First-principles data

compound; theory; Zr-L bond length in the reactant (L = leaving ligand, bound through Cl) [angstrom]; cumulative Wiberg-Mayer bond order of the leaving ligand to the remaining fragment; relaxed bond force constant k_relaxed for the bond that dissociates [N/m]; Bader charge of the leaving ligand in the reactant [e]; De (frozen fragment geometries) [kJ mol⁻¹]
gas-phase reaction ZrCl(OiPr)3 → Zr(OiPr)3 + Cl; PBE0-D3(BJ); 2.398; 0.83; 195; -0.71; 531